pristine (100) surface of TiN, full inhibitor layer of pinacolborane (bound by HBpin → HBpin*), 1.78 nm² cell, 2.2 molecules per nm² by r2SCAN+rVV10 (remark: its electronic state is in doubt) => diameter of the widest opening once the most weakly held molecule is removed 6.3 Å, fraction of the surface covered by the molecules' van der Waals spheres 0.86, diameter of the widest opening 1.6 Å, mean height of the molecules' top atoms above the surface 5.4 Å